PbPtF6 [R-3]; DD-r2SCANH with spin-orbit coupling; offset of the lowest direct gap above the band gap computed with DD-r²SCANH: 0.32 eV